Crystal & Space group & Functional & Remark & Result \\
\hline
TlLiIBr & R3m & PET-MAD-S 1.6 (machine-learned potential) & - & volume per atom 31.1 A^3/atom \\
SnTiHf2Pb4O12 & I4mm & LDA & doubtful: it includes the strain energy of another functional's geometry & E_f -2.49 eV/atom \\